Calculated properties

Within r2SCAN, MgV3O8 (C2/m) is found to have a mean bond length between the Mg site and its 6 nearest neighbours of 2.100 Å. Ba2SrCaP2O (Cmme) was studied in LDA (remark: doubtful: it includes the strain energy of another functional's geometry), where its total energy with respect to the Immm-ordered phase equals -8.205 meV atom⁻¹. BaTiAs2O8 (C2/m) was studied in LDA, where its formation energy equals -2.4 eV atom⁻¹. Within PET-OMat-S (machine-learned potential), Na2InAlS4 (sodium indium aluminum sulfide) (I-4) is found to have a softest optical mode frequency at q = 0 (negative if unstable) of 84.97 1/cm. Y4PtTe3 (Cmmm) was studied in SevenNet-l3i5 (machine-learned potential), where its softest optical mode frequency at q = 0 (negative if unstable) equals 48.07 1/cm. Within PET-OMat-S (machine-learned potential), Ti2Si2CrC5 (P3m1) is found to have a C44 of 43.88 GPa, a polycrystalline Poisson's ratio ν (Hill average) of 0.320, a speed of sound (longitudinal, polycrystalline) of 8.408 km/s, a transverse elastic wave velocity in the polycrystal of 4.324 km/s and a Debye temperature from elastic wave velocities of 634.2 K. Within rVV10, C6H18B3Cl6N3Ge3 (R3c) is found to have a formation energy of -0.5 eV atom⁻¹. K2PbBr6 (I4/m) was studied in PBEsol (remark: doubtful), where its harmonic average of the effective mass of holes over crystal directions equals 1.468 mₑ. La2Y3LuO9 (lanthanum yttrium lutetium oxide) (P3m1) (-3.6% uniaxial strain along [0001], other dimensions held) was studied in r2SCAN, where its average nearest-neighbor distance equals 2.299 Å, its shortest O–X distance (X in the first shell) equals 2.181 Å and its d_max from O to its first coordination shell equals 3.113 Å. Within PBE0, SeO2 (Pmc21) (+1.5% biaxial strain in the (100) plane, other dimensions held) is found to have a calculated minimum direct energy gap of 6.251 eV and a median energy of optical transitions of 9.454 eV. Cs2NaMnClF5 (I4mm) was studied in PET-OMat-S+D3(BJ) (machine-learned potential), where its softest optical mode frequency at q = 0 (negative if unstable) equals 13.61 1/cm. CoAu2CuBi2 intermetallic (C2/m) was studied in PBEsol, where its formation energy equals 0.1 eV atom⁻¹. K3TaSeTe3 (R3m) (+1% uniaxial strain along [0001], other dimensions held) was studied in HSE06, where its calculated band gap equals 2.1 eV. Within r2SCAN+D4, NaBaLaBr6 (P3) (-1% biaxial strain in the (0001) plane) (remark: doubtful) is found to have a harmonic average of the effective mass of holes over crystal directions of 1.854 mₑ. NaScAs2O7 (C2) (+1% biaxial strain in the (001) plane) was studied in BLYP, where its ΔE vs. the undeformed cell equals 1.000 meV atom⁻¹ and its average in-plane normal stress (+ tensile, − compressive) equals 1.132 GPa. Tl3SeO3F3 (R3m) was studied in SevenNet-0 (machine-learned potential), where its formation energy equals -1.2 eV atom⁻¹.